Computed values

Crystal  Space group  Functional  Bulk modulus [GPa]
hafnium tungsten oxide HfWO<sub>5</sub>  Pm  PET-OMat-S (machine-learned potential)  118
Ag<sub>2</sub>CuAl intermetallic  Pmm2  SevenNet-l3i5 (machine-learned potential)  102